According to r2SCAN+rVV10, the (1 0 0) surface plane of zirconium titanium oxide (ZrTi3O8) (Cmmm) (d_slab = 9.9 Å) has a surface energy of 1.23 J/m2.